crystal  symmetry  system  method  remark  result
gas-phase reaction [NbF5]2 → 2 NbF5  -  -  ωB97M(2)//PBE0-D3(BJ)  not checked against measurements  dissociation enthalpy at 298 K 97.3 kJ/mol
IGZO  P2/m, monoclinic  antisite zinc on the indium sublattice (Zn_In), with its cations ordered, in its lowest form at each charge  HSE06  the supercell may bias an open shell's anisotropy; it may have changed its form; not checked against measurements  change in formation energy at +2% biaxial strain in the (001) plane (charge +1, Fermi level at the valence band top) 135 meV
MoOCl4 on the bare cobalt (0001) surface  -  coverage 1.19 per nm², intact  r²SCAN+rVV10  this method missed its lab check; at best metastable, as a reacted form is lower in r2SCAN+rVV10  adsorption energy (negative if bound) -4.33 eV
amorphous mixed oxide of indium, gallium and zinc in the atomic proportions 2:1:2  -  In atom (bonded to 4 O; to 5 O without the defect; 2.44 Å from the defect) at an O vacancy (charge +2; the missing O was bonded to 2 In, 1 Ga and 1 Zn; nearest metals Ga at 2.1 Å, Zn at 2.4 Å, In at 2.4 Å, In at 2.6 Å and Ga at 3.2 Å)  LAK on r²SCAN geometries  such values missed their lab check, which had only other elements; a learned potential made the glass  quadrupole coupling C_Q of ¹¹⁵In -268 MHz
•N=Si2 center near the Si3N4 interface with polar Al0.25Ga0.75N surfaces  -  3.3 Å into the amorphous Si3N4 from interface 2, the N face, (000-1), of Al0.25Ga0.75N against Si3N4, total charge 0, reaction: N• + H2 → N-H + H  HSE06  one path at one site in one model; the released atom ends up bonded, not free; an end point may not be fully relaxed; more than one step, with one saddle converged; the reactants have a lower arrangement; not checked against measurements  forward barrier 0.41 eV
free-standing (101) slab of polar orthorhombic (Pca21) Hf0.5Zr0.5O2 with 8 cation layers  -  polar axis c, Hf and Zr in alternate planes, 1×2 cell, with 3 × (F⁻ added on the positive face and O replaced by F on the negative face) per 74 Å² cell  one-shot HSE06 on r²SCAN+rVV10 orbitals and geometries  not checked against measurements; the k-mesh can miss a band edge  ionisation energy (polarization's positive face) 8.12 eV; ionisation energy (polarization's negative face) 7.80 eV; electron affinity (polarization's positive face) 3.21 eV; electron affinity (polarization's negative face) 2.90 eV; calculated band gap (counting any surface states) 4.90 eV
wurtzite GaN with Ca on 4.17% of the cation sites and Si on 4.17% of the cation sites  -  stress-free, one quasi-random Ga44Ca2Si2N48 cell  r2SCAN  the same calculation in r2SCAN+rVV10 missed its lab check  optical permittivity perpendicular to c 5.36; optical permittivity along c 5.51
gaseous SeBr2⁻  -  doublet, anion of: selenium dibromide  ωB97X-D3(BJ)  -  Hirshfeld charge on the Se atom -0.16 e; Hirshfeld charge on each Br atom -0.42 e; Hirshfeld spin population on the Se atom 0.70; Hirshfeld spin population on each Br atom 0.15
β-Ga2O3  C2/m  C on O's site next to Ge on Ga's site, charge -1, at a 4-fold site of O and a 4-fold site of Ga, Cs symmetry, local vibrational mode: the only one, mainly a stretch of Ge-C  HSE06 at r²SCAN's lattice  its lab check passed, but had no case like this  harmonic wavenumber 955 cm-1
clean (-111)-oriented slab of monoclinic HfO2  -  reaction Hf* + SiF4(g) → [1 Si in Hf's place]* + HfF4(g) at a top Hf atom (originally bonded to 6 O), 1.31 nm² cell  r²SCAN+rVV10  not checked against measurements  reaction energy of the conversion 2.63 eV
bare Mo(110) surface  -  surface Mo atom (bonded to 10 Mo, and to N of the adsorbate; 0.1 Å above the adsorbate-free surface's top heavy atom; one of 3 alike) beside intact adsorbed benzotriazole, coverage 0.89 per nm²  PBEsol ΔSCF on r²SCAN+rVV10 geometries  its lab check passed, but had no case like this  core-level Mo 3d5/2 binding energy (from the Fermi level, calibrated to one measured line) 227.84 eV; core-level Mo 3d5/2 binding-energy shift (relative to the substrate's own line) -0.06 eV
scandium monogermanide  Cmcm, orthorhombic  (100) top surface, current in that plane and perpendicular to [001], single crystal with fully diffuse surfaces  r²SCAN + a Boltzmann size-effect model  not checked against measurements; its bulk resistivity comes from a calculation that missed its lab check  thin-film resistivity at 295 K (5 nm thick) 49.2 μΩ cm; thin-film resistivity at 295 K (10 nm thick) 41.4 μΩ cm; thin-film resistivity at 295 K (20 nm thick) 37.3 μΩ cm
amorphous mixed oxide of indium, gallium and zinc in the atomic proportions 1:3:6  -  In atom (with a share of the trapped electrons; neighbours O at 2.07, 2.14 and 2.23 Å; nearest metal Zn at 2.59 Å; 2.91 Å from the defect) at interstitial H (charge -1; as a hydroxyl; nearest metals Zn at 2.4 Å, Zn at 2.7 Å, In at 2.7 Å, In at 2.7 Å and In at 2.8 Å)  r2SCAN  a learned potential made the glass; metals trap two of the electrons, and in HSE06 such forms are almost never as stable as charge +1; includes a lasting rearrangement of the glass  gain of s electrons in the atom's sphere (relative to the same atom without the defect) 0.16
surface decomposition of SiHOCH3* to SiOCH3* + H* on the Si termination of TaSi2(10-12)  -  -  optB88-vdW//rev-vdW-DF2  not checked against measurements; the surface itself rearranges  reaction energy (each species adsorbed separately) -0.06 eV
Cl-terminated Si(001)-(2×1)  -  reaction Ge2H6(g) + Cl* → GeH3* + GeH3Cl(g) (exchange with a surface group; the two bonds swap partners) at a surface Ge atom next to Ge, 2.36 nm² cell  r²SCAN+rVV10  not checked against measurements  activation barrier (from the adsorbed state) 2.14 eV; transition-state energy (relative to the separated reactants) 1.91 eV; reverse barrier (from the adsorbed products) 2.14 eV
gas-phase dissociative electron attachment e⁻ + SiMe2(OtBu) → SiMe2⁻ + OtBu  -  -  ωB97M-V//ωB97X-D3(BJ)  not checked against measurements  thermochemical threshold energy at 0 K 3.34 eV
(331)[1-10] symmetric tilt boundary (Σ19) in a bcc niobium bicrystal  -  -  r2SCAN  not checked against measurements; the work of separation may be too high; may not be converged; may depend on the cell's size  work of separation 3.72 J/m²
aqueous equilibrium [Cu(SO4)(H2O)3]⁻ ⇌ [Cu(SO4)(OH)]²⁻ + 2 H2O + H⁺  -  ligand, in any protonation state: sulfate  ωB97M-V/SMD//B3LYP-D4 with no outer waters and a literature proton hydration energy  this method missed its lab check; the method's mean absolute error on like measurements is 4.1 log units  pKa at 25 °C 6.6; standard Gibbs energy of reaction at 25 °C 37.8 kJ/mol
hexagonal lanthanum oxide  P-3m1, trigonal  substitutional arsenic on the lanthanum site (As_La)  HSE06  -  distance from the As atom to its nearest neighbour, O (charge +2) 1.68 Å; displacement of the As atom from the lattice site (charge +2) 0.71 Å; distance from the As atom to its nearest neighbour, O (charge 0) 1.81 Å; displacement of the As atom from the lattice site (charge 0) 0.03 Å
β-Si3N4(0001) surface with 6.0 NH2 and 6.0 NH groups per nm²  -  etch step (*N)2SiF2 + H2O(g) → (*N)SiF2(OH) + *NH (H2O breaking the Si-N back bond; once the site has reacted with 1 HF; the site also has a dative bond to *NH2), 1.50 nm² cell  r²SCAN+rVV10  -  Si-O distance at the transition state (a bond that the reaction forms) 1.83 Å; N-H distance at the transition state (a bond that the reaction forms) 1.46 Å; O-H distance at the transition state (a bond that the reaction breaks) 1.12 Å; Si-N distance at the transition state (a bond that the reaction breaks) 2.38 Å; lower bound on the transition state's imaginary frequency 743 cm-1
the gas-phase dissociation GaCpMe → GaCp + CH3  -  -  CCSD(T)//ωB97X-D3(BJ)  not checked against measurements  bond dissociation energy at 0 K 0.24 eV
Zn+Ti co-substituted AlN in the zinc blende structure (cation site fractions: Zn 16.7%, Ti 16.7%)  -  stress-free, one quasi-random Al32Zn8Ti8N48 cell  HSE06 on r²SCAN+rVV10 geometries  this method missed its lab check  calculated band gap (counting any defect levels) 2.76 eV
GaN (11-20) surface, otherwise clean  -  reaction CH3* → CH2* + H* (decomposition of an adsorbed fragment; the group's H moves to a surface N atom that is three or more bonds from its site, and its C atom bonds to a surface Ga atom that is two bonds from its site) at two bonded surface atoms (Ga-CH3 and N-H), 1.14 nm² cell  HSE06-D3(BJ)//r²SCAN+rVV10  r2SCAN+rVV10 missed its lab check on barriers; a structure isn't fully relaxed  activation barrier 2.29 eV; reverse barrier 0.68 eV
the aqueous reaction CH3C(O)OOH + H16OSi10 (SMILES O[SiH]1[SiH]2[SiH2][SiH]3[SiH2][SiH]([SiH2]2)[SiH2][SiH]1[SiH2]3) → CH3COOH + H16O2Si10 (SMILES O[Si]1(O)[SiH]2[SiH2][SiH]3[SiH2][SiH]([SiH2]2)[SiH2][SiH]1[SiH2]3)  -  undissociated molecules at 1 mol/L in pure water, no explicit solvent  ωB97M-V/SMD//B3LYP-D4  checked against only a few measurements  Gibbs energy of reaction at 25 °C -435.8 kJ/mol; electronic energy of reaction -444.1 kJ/mol
the reaction Si2H6* → SiH3SiH2* + H* on Mo/Si-terminated tetragonal MoSi2(110)  -  -  r²SCAN+rVV10//rev-vdW-DF2  the same calculation in rev-vdW-DF2 missed its lab check; it probably has a faster way to split  energy of the transition state relative to the gas-phase reactant -1.39 eV
aqueous conversion of [Cu(C4H13N3)(H2O)2]²⁺ (square pyramidal, doublet, ligand bound by 3 amine N) to [Cu(C4H13N3)(H2O)3]²⁺ (octahedral, doublet, ligand bound by 3 amine N)  -  balanced by liquid water; ligand, in any protonation state: diethylenetriamine  LC-ωPBE-D3(BJ)/SMD//B3LYP-D4 with no outer waters  not checked against measurements  standard Gibbs energy change at 25 °C 9.1 kJ/mol
gas-phase negative ion formation via e⁻ + WOF → WO⁻ + F  -  -  CCSD(T)//ωB97X-D3(BJ)  not checked against measurements  thermochemical threshold energy at 0 K 4.80 eV
single gas-phase pair of neutral Mn and Au atoms  -  lowest electronic state found, head-on collision, by centre-of-mass energy  scalar-relativistic ωB97M-V  not checked against measurements  distance of closest approach (at 1 eV) 1.943 Å; distance of closest approach (at 3 eV) 1.831 Å; distance of closest approach (at 10 eV) 1.630 Å; distance of closest approach (at 30 eV) 1.387 Å; distance of closest approach (at 100 eV) 1.100 Å; distance of closest approach (at 300 eV) 0.869 Å
layered h-AlN (constrained flat) with 41.7% Sc on the cation sublattice and the dopants restricted to every other c-plane  -  stress-free, Al28Sc20N48 cell  r²SCAN+rVV10  -  volume per cation site 22.59 Å³; c/a ratio 1.238
gas-phase CoCl⁺ production via e⁻ + CoCl(OH) → CoCl⁺ + OH + 2e⁻  -  -  B2GP-PLYP-D3(BJ)//ωB97X-D3(BJ)  not checked against measurements  thermochemical threshold energy at 0 K 12.79 eV
amorphous Al2O3 with 7.2 OH per nm²  -  Si atom (bonded to 4 F, and to O of the surface) of intact adsorbed SiF4, coverage 0.90 per nm²  r²SCAN ΔSCF on r²SCAN+rVV10 geometries  its lab check passed, but had no case like this; one small patch, and a learned potential made the glass; the surface is metastable, as it has a lower form; a bond of the surface opens  core-level Si 2p3/2 binding energy (from the vacuum level of the adsorbate-free surface, calibrated to one measured line) 109.56 eV
oxidation of the Ge–H bond in the SiGe cluster model Ge(SiH3)2F–H by HO2⁻ in water  -  3 further explicit waters, etchant at 1 mol/L, multistep oxidation  ωB97M-V/C-PCM//B3LYP-D4  this method missed its lab check; probably too high, as this functional overestimates saddles with a long O-O bond  Gibbs energy of the second transition state relative to the separated reactants (Ge-O forms, H-O forms, Ge-H breaks, O-O breaks and H transfer, 25 °C) 89.6 kJ/mol